| Compound | Symmetry | Theory | Remark | Result |
|---|---|---|---|---|
| monoclinic LaErPdTe3 | P21/m, No. 11 | HSE06 hybrid DFT | 4f levels left out | calculated band gap 0.09 eV |
| orthorhombic Cu3Co9O16 | C222, No. 21 | HSE06 hybrid DFT | - | size of the largest magnetic moment inside any cobalt atomic sphere 2.48 μ_B; size of the largest magnetic moment inside any copper atomic sphere 0.75 μ_B |
| monoclinic La4PTeSe2 | P2/m, No. 10 | r2SCAN+rVV10 | metallic, and in good metals electrons carry most of the heat | Pugh ratio (K/G) 1.87; longitudinal wave speed cL 4.43 km/s; shear wave velocity 2.48 km/s; average sound velocity 2.76 km/s; θ_Debye 266 K; κ_min 0.55 W/m·K |
| monoclinic CH3O3 | P21/c, No. 14 | r2SCAN+rVV10 | - | ⟨q_Bader⟩(C) 1.76 e; ⟨q_Bader⟩(H) 0.65 e; ⟨q_Bader⟩(O) -1.24 e |